{"formula": "niobium trialuminide (NbAl3)", "sg": "I4/mmm, no. 139", "case": "molybdenum substitutional on niobium (Mo_Nb)", "xc": "r²SCAN", "partial charge on molybdenum from Bader analysis [e]": -1.86, "Mo magnetic moment [Bohr magnetons]": 0, "relaxation volume [Å^3]": -4.3, "minimum Mo-Al distance [Å]": 2.69}
{"formula": "p(2×1)-O/Mo(110) (0.5 ML, threefold hollow)", "case": "surface Mo atom (bonded to O and 10 Mo, and to N of the adsorbate; 0.9 Å below the adsorbate-free surface's top heavy atom) beside intact adsorbed Hf(NEtMe)4, adsorbate coverage of 0.55 per nm²", "xc": "r²SCAN on r²SCAN+rVV10 geometries", "remark": "at best metastable, as a reacted form is lower", "Bader charge on Mo in the ground state [e]": 0.56, "Bader charge of Mo with the core hole (hole charge included) [e]": 0.12}
{"formula": "Mo atom inserted into amorphous As2Se3", "case": "in charge state 0, mean value across supercells", "xc": "r²SCAN", "remark": "a learned potential made the glass; the guest binds to a flaw of the glass in some cells", "Bader net charge qB of Mo at the initial site of the migration path [e]": 1.12, "net spin moment at the initial site of the migration path [Bohr magnetons]": 0.0, "d_min(Mo–X), X = any atom, migration initial state [Å]": 2.28, "lattice strain energy of the amorphous network before the migration jump [eV]": 3.65}
{"formula": "Al1 Os1", "sg": "Pm-3m, no. 221", "case": "molybdenum substitutional on osmium (Mo_Os)", "xc": "r²SCAN", "partial charge on molybdenum from Bader analysis [e]": -0.11, "Mo magnetic moment [Bohr magnetons]": 0, "relaxation volume [Å^3]": 4.0, "minimum Mo-Os distance [Å]": 2.60, "minimum Mo-Al distance [Å]": 2.65}
{"formula": "molybdenite (molybdenum disulfide)", "sg": "P6_3/mmc, no. 194", "case": "nitrogen substitutional on sulfur adjacent to a niobium substitutional on molybdenum (N_S–Nb_Mo), 2H stacking, cell parameters taken from experiment, defect charge 0", "xc": "r²SCAN", "⟨q_Bader⟩ over 2 Mo atoms at 2.4 Å from the defect centre [e]": 1.40, "Bader partial charge q on one sulfur atom lying 2.4 Å from the defect center [e]": -0.67, "⟨q_Bader⟩ over 2 S atoms at 2.7 Å from the defect centre [e]": -0.70, "⟨q_Bader⟩ over 2 S atoms at 3.2 Å from the defect centre [e]": -0.70, "⟨q_Bader⟩ over 2 Mo atoms at 3.4 Å from the defect centre [e]": 1.25, "⟨q_Bader⟩ over 2 S atoms at 3.4 Å from the defect centre [e]": -0.64}
{"formula": "bare Si(100), with buckled dimers (p(2×2))", "case": "Mo atom (in ClMoO2; bonded to 2 O and Cl, and to Si of the surface) of reacted MoO2Cl2 (split into ClMoO2 (on Si) and Cl (on Si)), coverage 0.85 per nm²", "xc": "r²SCAN on r²SCAN+rVV10 geometries", "remark": "other products may be lower", "Bader charge on Mo in the ground state [e]": 1.57, "m_spin at the Mo site (ground state) [Bohr magnetons]": 1.60}
{"formula": "RuSi", "sg": "Pm-3m", "case": "Mo migration by the vacancy mechanism, on Ru's site, paired with a vacancy of Ru", "xc": "r²SCAN", "QTAIM charge of Mo in the ground-state configuration [e]": 0.05, "μ(Mo) in the lowest-energy state [Bohr magnetons]": 0, "ground-state relaxation volume [Å^3]": -3.5, "shortest Mo–Si interatomic distance in the most stable configuration [Å]": 2.52, "shortest Mo–Ru interatomic distance in the most stable configuration [Å]": 2.96}
{"formula": "Mo atom inserted into amorphous Sc2O3", "case": "in charge state 0, mean value across supercells", "xc": "r²SCAN", "remark": "a learned potential made the glass", "QTAIM charge of Mo at the transition state of migration [e]": 0.71, "net spin moment at the migration saddle point [Bohr magnetons]": 1, "distance from Mo to its nearest atom at the transition state of migration [Å]": 1.97, "saddle-point strain energy of the amorphous network during migration [eV]": 3.52}